First-principles data

a regular Si-O bond near the interface of SiO2 on Si0.75Ge0.25(001) strained to Si (0.8 Å into the amorphous SiO2 from interface 1, total charge 0, reaction: among the atoms of Si-O + HCl, a step that breaks Cl-H and forms Si-Cl and O-H) was studied in r2SCAN meta-GGA (remark: one path at one site in one model; a more direct path may be much lower; not checked against measurements), where its transition-state energy, ETS, with the bare neutral site and HCl in the gas phase as the energy zero equals 1.89 eV.